cadmium(II) telluride, H$_{\mathrm{i}}$, charge -1, atom: Cd with 1 H at 1.95 Å, 4 Te at 2.84 to 3.33 Å and 1 Cd at 3.35 Å, 2.0 Å from the defect by HSE06 ΔSCF on r2SCAN geometries (remark: such values missed their lab check, which had only other elements) => Cd 3d BE shift vs. pristine crystal -0.63 eV